Simulation summary

Ni5Al3 [#65], Ni content 0.2 at.% above stoichiometry, b axis longer than a by RPBE + dilute-defect thermodynamics (remark: the same calculation in r2SCAN missed its lab check on diffusion in compounds) => effective activation energy at 300 °C of diffusion by the Ni vacancy, formation plus migration (along a) 2.29 eV, effective activation energy at 300 °C of diffusion by the Ni interstitial, formation plus migration (along a) 3.76 eV
NiSi [#62], Si-rich by 0.2 at.% by r2SCAN + dilute-defect thermodynamics (remark: this method missed its lab check on diffusion in compounds; a lower path may exist) => effective activation energy at 300 °C of diffusion by the Ni vacancy, formation plus migration (along c) 2.67 eV, effective activation energy at 300 °C of diffusion by the Ni antisite-vacancy pair, formation plus migration (along c) 8.49 eV, effective activation energy at 300 °C of diffusion by the Si antisite-vacancy pair, formation plus migration (along c) 2.23 eV, effective activation energy at 300 °C of diffusion by the divacancy, formation plus migration (along c) 3.51 eV